formula & symmetry & system & theory & remark & result \\
\hline
SrSnS$_2$ (strontium tin sulfide) & Pmn2$_1$ & neutral Sn vacancy defect, 32-atom host supercell & DD-RSH-CAM & - & computed widest gap in the density of states around E$_F$ 0.862 eV; computed occupied-unoccupied gap 0.862 eV \\
Sc-Co-Pd-Zn compound ScCoPdZn & F$\bar{4}$3m & neutral Sc vacancy defect, 32-atom host supercell & HSE & - & N(E) within ~0.4 eV of E$_F$ 0.270 states/eV per atom \\
Ag-Pd-Sn compound Ag$_4$PdSn & C2 & - & r²SCAN & - & heat of formation -0.08 eV atom⁻¹ \\
Ca-Mg-Zn compound Ca$_3$Mg$_7$Zn$_2$ & R$\bar{3}$m & Zn-site Au, site fraction 1/8 & r2SCAN+SOC & doubtful: it includes the strain energy of another functional's geometry & ΔE$_{sub}$ -1.22 eV \\
B$_5$GaN$_6$ & P$\bar{6}$2m & - & rev-vdW-DF2 & doubtful & harmonic mean of the directional hole effective masses 0.952 m₀ \\
Mo$_2$N (molybdenum nitride) & Pmmn & - & r²SCAN & - & N(E) within ~0.2 eV of E$_F$ 0.343 states/eV per atom \\
HgZnSSe & P2221 & Al substituting for Hg, 1 in 8 & r2SCAN+D3(BJ)-ATM & - & computed widest gap in the density of states around E$_F$ 0.734 eV; computed occupied-unoccupied gap 0.000 eV \\
WMoSSe2Te & P3m1 & neutral S-on-W antisite (next to 6 Se), 48-atom cell & r2SCAN+D3(BJ) & - & computed occupied-unoccupied gap 0.000 eV \\